{"compound": "IrGa8Sc6Bi9O36", "space_group": "P2", "method": "r2SCAN", "volume per atom [Å^3/atom]": 14.6}
{"compound": "BaCuGeO", "space_group": "I4/mmm", "method": "r²SCAN+rVV10", "volume per atom [Å^3/atom]": 18.5}
{"compound": "Bi4CuNiMg2Dy2", "space_group": "R3m", "method": "HSE06+D3", "volume per atom [Å^3/atom]": 23.4}
{"compound": "ZnCsPH4Br4", "space_group": "Pnma", "method": "r2SCAN", "volume per atom [Å^3/atom]": 24.8}